First-principles data

| formula | case | method | remark | result |
|---|---|---|---|---|
| substitutional Bi on the Si site at the type-A CoSi2/Si(111) interface | 1.95×10¹⁴/cm² | HSE06 | an idealized interface; the same calculation in r2SCAN failed its lab check | n-type Schottky barrier height 0.17 eV; Schottky barrier height for holes 0.99 eV |
| monolayer PtTeSe stacked on monolayer PdSe2 | - | HSE06 with r²SCAN's spin-orbit shift | - | calculated Eg(PdSe2) 2.252 eV; calculated Eg(PtTeSe) 1.131 eV |
| P21 HfZrO4(001) [ferroelectric hafnia (100)] on R-3m BaSiF6(10-10) | - | r²SCAN+rVV10 with HSE06 band edges | - | valence band offset Ev(HfZrO4) − Ev(BaSiF6) 2.55 eV; conduction band offset Ec(HfZrO4) − Ec(BaSiF6) -2.05 eV |
| Si0.9Ge0.1O2/4H-SiC heterojunction | - | r²SCAN with hybrid band edges | a learned potential made the glass; this method failed a lab check: barrier for electrons | electron barrier height 2.617 eV |
| interface between W(110) and Re-terminated ReB2(0001) (rhenium diboride structure) | - | r²SCAN+rVV10 | - | interface spacing 2.29 Å |
| amorphous Mg0.9La0.1O1.05 on Ge | - | r2SCAN | a learned potential made the glass; this method failed its lab check | insulator density 3.427 g/cm^3; optical dielectric constant of the insulator 3.068 |
| P42/nmc HfO2(100) on Pna21 CdP2(100) | - | r²SCAN+rVV10 with HSE06 band edges | - | valence band offset Ev(HfO2) − Ev(CdP2) -2.63 eV; conduction band offset Ec(HfO2) − Ec(CdP2) 1.56 eV |
| Sm0.7Ba0.3O1.35/GaN heterojunction | - | dielectric-dependent PBE0 | a learned potential made the glass; 4f levels left out | calculated Eg (insulator) 4.608 eV |
| InAs/InP0.625Sb0.375 on InAs(001) | - | HSE06 + spin-orbit coupling | - | conduction band offset Ec(InP0.625Sb0.375) − Ec(InAs) 0.445 eV; valence band offset Ev(InAs) − Ev(InP0.625Sb0.375) -0.214 eV; calculated Eg(InAs) 0.300 eV; calculated Eg(InP0.625Sb0.375) 0.531 eV |
| crystalline VWN2 on ZrO2, interfacial oxygen 2 nm⁻² | - | r²SCAN with HSE06 band edges | a learned potential made the glass; doubtful | ΦBp 3.866 eV |
| orthorhombic Pd3S(001) contact to pyrochlore Gd2Sn2O7(110) | - | r²SCAN+rVV10 with HSE06 band edges | this method failed a lab check: a barrier's change between two metals on one substrate; 4f levels left out | ΦBn 1.74 eV; ΦBp 2.81 eV |
| tetragonal MgH2(100)/cubic PbS(100) stack | - | r²SCAN+rVV10 | - | work of separation (WoS) 0.33 J m⁻²; shortest interatomic distance across the interface 2.58 Å; interfacial dipole energy 0.63 eV |
| Pm-3m ScPt3(111) on P63/mmc BN(0001) | - | r²SCAN+rVV10 with HSE06 band edges | this method failed a lab check: a barrier's change between two metals on one substrate | ΦBn 2.65 eV; ΦBp 2.86 eV |
| LaGaO3/SrGeO3 heterojunction (substrate: SrGeO3(001)) | - | a dielectric-dependent hybrid + spin-orbit coupling | this method failed a lab check: barrier for electrons | conduction band offset Ec(SrGeO3) − Ec(LaGaO3) -3.020 eV |
| cubic Ge(110) on top of cubic SiGe(110), fit 2 | - | r²SCAN+rVV10 with HSE06 band edges | this method missed its lab check | valence band offset Ev(Ge) − Ev(SiGe) 0.40 eV; conduction band offset Ec(Ge) − Ec(SiGe) 0.06 eV |
| V3Cr on ZrO2 | - | r2SCAN | a learned potential made the glass | Φm,vac (separated metal slab) 3.920 eV; unrelaxed W_sep 3.426 J m⁻² |
| InP/Cd0.0625Mg0.9375Se heterojunction (substrate: InP(110)) | - | HSE06 + spin-orbit coupling | - | valence band offset Ev(InP) − Ev(Cd0.0625Mg0.9375Se) 1.271 eV; calculated Eg(InP) 1.384 eV; calculated Eg(Cd0.0625Mg0.9375Se) 3.330 eV |
| Zr(0001) on W2C(101) (ζ-Fe2N structure) | - | r²SCAN+rVV10 | this method failed its lab check | interfacial cleavage energy 4.82 J m⁻²; work of adhesion (limited to the metal's work of cohesion) 3.90 J m⁻²; contact angle 0 deg |
| interface between Os(0001) and Nb-terminated NbB2(0001) (aluminium diboride structure) | - | r²SCAN+rVV10 | - | interfacial cleavage energy 6.20 J m⁻²; work of adhesion (limited to the metal's work of cohesion) 6.20 J m⁻²; contact angle 45 deg; interface spacing 2.32 Å |
| tetragonal TaP(103)/hexagonal Ti2AlC(0001) stack | - | r²SCAN+rVV10 | - | work of separation (WoS) 4.34 J m⁻²; shortest interatomic distance across the interface 2.32 Å; work function difference (TaP minus Ti2AlC) 0.16 eV |
| In in place of Si at the interface of SiO2 on Si(111), abrupt model | 0.49×10¹⁴ per cm² | r2SCAN | includes band bending; an idealized interface; this method failed its lab check | dopant-induced potential step at the SiO2/Si interface (positive when SiO2 bands rise relative to Si) 0.05 eV |
| Si0.09375Ge0.90625/GaAs0.75P0.125Sb0.125 heterojunction (substrate: Ge(110)) | - | HSE06 + spin-orbit coupling | this method failed a lab check: barrier for electrons | conduction band offset Ec(GaAs0.75P0.125Sb0.125) − Ec(Si0.09375Ge0.90625) 0.070 eV |
| α-Ti3AlC2(0001) contact to zircon-type GdVO4(110) | - | r²SCAN+rVV10 with HSE06 band edges | this method failed a lab check: a barrier's change between two metals on one substrate; 4f levels left out | ΦBn 0.55 eV; ΦBp 3.91 eV |
| WSeS on PtTeS | - | HSE06 with r²SCAN's spin-orbit shift | - | calculated Eg(PtTeS) 1.230 eV; calculated Eg(WSeS) 1.904 eV |